First-principles data

* tricopper germanide (space group P-6m2, No. 187), Fe dopant on a Cu site (Fe_Cu) (next to 12 Cu), 16.7% Fe-doped: DFT (PBEsol) DOS near E_F (about ±0.4 eV) 0.472 states/eV per atom, spin polarisation of the electronic states near the Fermi level -29.70 %, net magnetic moment of the simulation cell (spin only) 2.782 Bohr magnetons, maximum site-projected spin moment 2.664 Bohr magnetons